DFT results

According to PET-OMat-S (machine-learned potential), monoclinic MoTaNb₂W₄ [C2/m] has a ΔEf of -0.1 eV/atom.